Calculated properties

rev-vdW-DF2 run on MoCp(CO)2(NO) adsorbed on Mo(110) precovered with 11.4 O per nm², 1.75 nm² cell (remark: the layer rearranges into a higher form than its reference, and a lower one may exist; the layer has a lower arrangement that the search missed) finished: r_max(C–O), adsorbate-internal bonds = 1.22 angstrom, molybdenum–nitrogen bond length in the adsorbate = 2.13 angstrom, nitrogen–oxygen bond length in the adsorbate = 1.41 angstrom
rev-vdW-DF2 run on Ru(dmbd)(CO)3 adsorbed on Ru(0001) precovered with 7.5 H per nm², 1.59 nm² cell, dmbd: 2,3-dimethylbutadiene (remark: a ligand is bound by another atom than usual) finished: r_max(C–O), adsorbate-internal bonds = 1.24 angstrom